Simulation summary

Formula, Space group, System, Theory, Remark, Result
4H-SiC, P63mc, "Sc on Si's site next to vanadium (V, which isn't a vacancy) on Si's site, on the quasi-cubic site of Si and the quasi-cubic site of Si, net spin 1 μB at charge +1 and 0 μB at charge 0, in a metastable form at charge 0", HISS, such values missed their lab check, vertical emission energy if radiative (electron capture at charge +1) 2.83 eV; vertical photoionization energy (hole release from charge +1) 0.85 eV
alpha-Al₂O₃, -, "substitutional Nb impurity at the Al site, net spin 2 μB at charge 0 and 3 μB at charge -1", hybrid DFT (HSE06), such energies were too low in their lab check, vertical emission energy if radiative (electron capture at charge 0) 0.85 eV; vertical photoionization energy (electron release from charge -1) 3.05 eV; vertical emission energy if radiative (hole capture at charge -1) 5.06 eV; vertical photoionization energy (hole release from charge 0) 7.26 eV
rutile (TiO₂), -, "substitutional Pd impurity at the Ti site, net spin 1 μB at charge -1 and 2 μB at charge -2", hybrid DFT (HSE06), a lower electronic state was found; depends on the cell's size; the host also self-traps holes; such energies were too low in their lab check, vertical emission energy if radiative (hole capture at charge -2) 0.92 eV; vertical photoionization energy (hole release from charge -1) 3.25 eV
c-In₂O₃, -, "substitutional Mg impurity at the In site, on the In site with 6 O neighbours at a mean 2.19 Å, net spin 1 μB at charge 0 and 0 μB at charge -1, in a metastable form at charge -1", HISS, the same atoms are lower as another defect; such values missed their lab check, vertical emission energy if radiative (electron capture at charge 0) 0.72 eV; vertical photoionization energy (electron release from charge -1) 3.43 eV